The (100) surface of SrIr2Ge2 in I4/mmm (8.4 Å film) was studied in HISS, where its density of states within about 0.2 eV of the Fermi level equals 0.252 states/eV per atom.
Fe$_2$Pd$_5$Pt in I4/mmm, No. 139 was studied in LDA, where its density of states within about 0.4 eV of the Fermi level equals 1.093 states/eV per atom, its spin polarisation near the Fermi level equals -48.10 %, its shear modulus (Hill average) equals 88.59 GPa, its Young's modulus (Hill average) equals 235.6 GPa, its largest spin moment on one atom equals 3.199 μB and its magnetocrystalline anisotropy (positive for an easy axis) equals 0.052 meV/atom.
Sc$_2$Ru$_3$In in Cmmm, No. 65 was studied in PBEsol, where its elastic Debye temperature equals 370.5 K.
MgRh$_2$Al (110) in P4/mmm, No. 123 (6.4 Å film) was studied in WC (remark: doubtful: it includes the strain energy of another functional's geometry), where its surface energy equals 2.16 J/m2.
Within PBEsol, Bi on the Sb site in Sr$_2$Au$_2$Sb in Immm, No. 71 (25% Bi) is found to have a density of states within about 0.4 eV of the Fermi level of 0.467 states/eV per atom.
Within optB86b-vdW, Te on the Ta site (site 2 of 2) in 6R-TaS$_2$ in R3m, No. 160 (1 in 8) is found to have a density of states within about 0.4 eV of the Fermi level of 0.443 states/eV per atom.
Within r2SCAN, a neutral Ga-on-Ir antisite (next to 8 Ga, 5 Ir and 1 Pt) in Ir3PtGa4 in P4/mmm (32-atom cell, from the pure elements) is found to have a formation energy of 1.80 eV.
Within r2SCAN, a neutral vacant Te site in ordered Cs$_{1.5}$Rb$_{0.5}$Te in P$\bar{4}$m2, No. 115 (24-atom cell, from the pure elements) is found to have a formation energy of 4.08 eV.
CaAg2GeF8 in Cmmm was studied in LDA (remark: doubtful: it includes the strain energy of another functional's geometry), where its formation energy equals -2.45 eV/atom.
Within PET-OMAD-S (machine-learned potential), MgIrZn in I4mm, No. 107 is found to have a formation energy of -0.27 eV/atom.
Rh on the Sr site (10-fold site) in Sr$_3$V$_2$O$_8$ in R$\bar{3}$m, No. 166 (1 in 6) was studied in BLYP, where its net spin moment of the cell equals 3 μB.
Within PET-OMat-S+D3(BJ) (machine-learned potential), In$_3$GaAl$_2$N$_6$ in C2, No. 5 (remark: without LO-TO splitting) is found to have a highest zone-center phonon frequency of 689 cm-1.